HgGa$_4$P$_4$Se [R3m, No. 160] was studied in MPB, on r2SCAN with the gap of HSE06, where its smallest distance between the centers of two waveguides for 1550 nm light equals 1170 nm.
Within MPB, on r2SCAN with the gap of HSE06, Zn3Al2S6 [R3] is found to have a smallest distance between the centers of two waveguides for 1550 nm light of 2000 nm.
Within MPB, on r2SCAN with the gap of HSE06, CuPt-ordered GaAlAs$_2$ is found to have a smallest distance between the centers of two waveguides for 1550 nm light of 1177 nm.
Within MPB, on r2SCAN with the gap of HSE06, Ag$_2$InAlSe$_4$ [I-4, No. 82] is found to have a smallest distance between the centers of two waveguides for 1550 nm light of 1533 nm.
Within MPB, on r2SCAN with the gap of HSE06, Cu$_3$TaSe$_2$S$_2$ [Cmm2, No. 35] is found to have a smallest distance between the centers of two waveguides for 1550 nm light of 1542 nm.
AgInSeS [I212121] was studied in MPB, on r2SCAN+rVV10 with the gap of HSE06, where its smallest distance between the centers of two waveguides for 1550 nm light equals 1466 nm.
ScInTe3 [Cmc21] was studied in MPB, on r2SCAN with the gap of HSE06, where its smallest distance between the centers of two waveguides for 1550 nm light equals 1130 nm.
Within MPB, on r2SCAN with the gap of HSE06, CuGaSiSe4 [I-4] is found to have a smallest distance between the centers of two waveguides for 1550 nm light of 1460 nm.
Within MPB, on r2SCAN with the gap of HSE06, CaZnSiO4·H2O [Cc] is found to have a smallest distance between the centers of two waveguides for 1550 nm light of 4615 nm.
Within MPB, on r2SCAN with the gap of HSE06, Cd4ZnSe5 [R3m] is found to have a smallest distance between the centers of two waveguides for 1550 nm light of 1603 nm.
Al$_2$SiS [I-42d, No. 122] was studied in MPB, on r2SCAN with the gap of HSE06, where its smallest distance between the centers of two waveguides for 1550 nm light equals 1237 nm.
K$_4$BeP$_2$ [R-3m, No. 166] was studied in MPB, on r2SCAN with the gap of HSE06, where its smallest distance between the centers of two waveguides for 1550 nm light equals 1931 nm.